DFT results

- Cu$_7$Fe [I4/mmm]: PET-OMat-S (machine-learned potential) isotropic shear modulus μ (Hill approximation) 47.68 GPa, Young's modulus (Voigt–Reuss–Hill average) 128.6 GPa, ν$_{VRH}$ 0.348, longitudinal wave velocity of the polycrystalline aggregate 4.837 km/s, aggregate shear-wave velocity V$_S$ 2.333 km/s, Debye temperature from elastic constants 342.4 K
- ZnBrI [P6$_3$mc], under 4 GPa: LDA mean atomic volume 24 Å³ per atom
- KRbSn2O3 [R-3m]: MACE-MPA-0 (machine-learned potential) (remark: without LO-TO splitting) maximum zone-center phonon frequency (no LO-TO splitting) 580 cm^-1
- FeNbF$_6$ [Fm$\bar{3}$m], ferromagnetic (311) planes stacked antiferromagnetically: MS0 (remark: doubtful: it includes the strain energy of another functional's geometry) ΔE relative to the FM-initialized calculation 256.2 meV per Fe atom